First-principles data

subsurface interstitial F under the Rh(111) surface, the most weakly bound atom of an adsorbed layer of 10.6 F atoms/nm² (6 per cell), with the others left on the surface, most stable site 2.15 to 4.3 Å deep / rev-vdW-DF2 (remark: metastable, as a structure with a displaced host atom lies lower) / Δr_max of the host atoms (due to all F in the cell): 0.44 Å / elastic energy stored in the cell's host lattice by all its fluorine atoms: 3.03 eV
transition state for H penetration into the Ir(111) surface, the most weakly bound atom of an adsorbed layer of 15.5 H atoms/nm² (9 per cell), with the others left on the surface, between its most stable site up to 2.15 Å deep and that 2.15 to 4.3 Å deep / rev-vdW-DF2 / Δr_max of the host atoms (due to all H in the cell): 0.14 Å / elastic energy stored in the cell's host lattice by all its hydrogen atoms: 0.71 eV